Computed values

CaPdIn (P31m), neutral Pd vacancy (next to 3 Ca and 6 In), 27-atom cell, from the pure elements
functional: r²SCAN
formation energy: 1.66 eV

Y8PTe4Se3 (R-3m), neutral Te-on-Y antisite (next to 3 Se and 3 Te), 32-atom cell, from the pure elements
functional: optPBE-vdW
remark: doubtful: it includes the strain energy of another functional's geometry
formation energy: 2.40 eV

TiCo₆Al₅(010) surface (Cmmm), 12.0 Å film
functional: r²SCAN
work function: 4.94 eV

ZrPtGe(001) surface (Pnma), 15.3 Å film
functional: r²SCAN
mean distance to the nearest neighbour: 2.620 Å
distance between the film's outermost nuclei: 14.02 Å
shortest distance between two atoms: 2.520 Å

Y₈CP₃S₄ (R3̄m), neutral native Y interstitial, 32-atom cell, from the pure elements
functional: r²SCAN
formation energy: 5.38 eV

Sr₂NF, slab model of the (001) surface, about 13 Å thick, with H for the outermost F
functional: PBEsol
calculated band gap: 1.38 eV

ordered Sn₀.₃₁₂₅Ge₀.₂₅Si₀.₄₃₇₅ (Pm)
functional: optB86b-vdW
remark: doubtful: it includes the strain energy of another functional's geometry
formation energy: 0.15 eV/atom

TlHgInCl6 (P312)
functional: LDA
hole mass (harmonic mean over directions): 0.899 m_e

ScMo₂In₄ (I4/mmm)
functional: HISS
calculated band gap: 0.00 eV

In2SnBr2I2 (P-1), neutral Br-on-I antisite, 35-atom cell, from the pure elements
functional: PET-OMat-S (machine-learned potential)
formation energy: -0.44 eV

MoOBr4 (I4), F substituting for O, 1 in 5
functional: r²SCAN
net spin moment of the cell: 1 μB
largest spin moment on one atom: 0.326 μB

ScV₂Ga₄(101) surface (I4/mmm), 8.0 Å film
functional: WC
density of states within about 0.2 eV of the Fermi level: 0.980 states/eV per atom

ordered Ta₀.₅Nb₁.₅C (Pmn2₁), neutral Nb vacancy defect (site 1 of 3), 24-atom cell, from the pure elements
functional: mBEEF
remark: doubtful: it includes the strain energy of another functional's geometry
formation energy: 4.89 eV

Hf5VRu4 (P4/mmm)
functional: PBEsol
remark: not the ground state; doubtful
density of states within about 0.2 eV of the Fermi level: 0.609 states/eV per atom
shear modulus (Hill average): 95.63 GPa
Young's modulus (Hill average): 246.6 GPa
elastic constant C11: 351.9 GPa
elastic constant C12: 122.0 GPa
elastic constant C13: 118.4 GPa

Mg2Cd5ZnS8 (Cm), neutral Mg interstitial, 32-atom cell
functional: r²SCAN
calculated widest gap near the Fermi level: 1.099 eV
calculated gap between filled and empty levels: 1.099 eV

Pb3O4 (P42/mbc), As substituting for O (site 2 of 2), 1 in 16
functional: LDA
net spin moment of the cell: 0.995 μB
largest spin moment on one atom: 0.263 μB

Ni₉GeSb₂ (P4/mmm)
functional: PBEsol
formation energy: -0.22 eV/atom

Mo7CrN8 (P3m1), In substituting for Mo (site 3 of 3), 1 in 14
functional: MACE-MPA-0 (machine-learned potential)
remark: doubtful
substitution energy: 4.36 eV

BeZnSn₂As₄ (I4̄)
functional: PBEsol
elastic constant C13: 46.53 GPa
elastic constant C33: 100.6 GPa
elastic constant C44: 47.70 GPa
Poisson's ratio (Hill average): 0.256
longitudinal speed of sound in a polycrystal: 4.582 km/s
transverse speed of sound in a polycrystal: 2.623 km/s

Rb2HOBr (P21/m), (010) surface, 8.8 Å film
functional: HISS
calculated smallest direct gap: 5.344 eV

Rb₂TeBr₆(101) surface (I4/m), 6.2 Å film
functional: PBEsol
surface energy: 0.06 J/m2

Hf₃B₂ (P4/mbm)
functional: SCAN
remark: doubtful: it includes the strain energy of another functional's geometry
formation energy: -0.47 eV/atom

Zr₃MnAl₃Si₂ (P6̄2m), neutral Zr-on-Si antisite, 27-atom cell, from the pure elements
functional: HSE06
remark: doubtful: it includes the strain energy of another functional's geometry
formation energy: 4.74 eV

AgInSn (F4̄3m)
functional: PET-MAD-S 1.6 (machine-learned potential)
bulk modulus: 60 GPa